Computed values

Q: What does PBEsol ΔSCF on r2SCAN+rVV10 geometries give for a surface Ni atom (bonded to 4 Si, and to C of the adsorbate; 0.1 Å above the adsorbate-free surface's top heavy atom) beside intact adsorbed CpH on bare NiSi(010), in the setting Pnma, whose b is the shortest axis (coverage 0.89 per nm²) (remark: its lab check passed, but had no case like this; the thin slab distorts; the surface is metastable, as it has a lower form)?
A: The core-level Ni 2p3/2 binding-energy shift (relative to the substrate's own line) is -0.78 eV.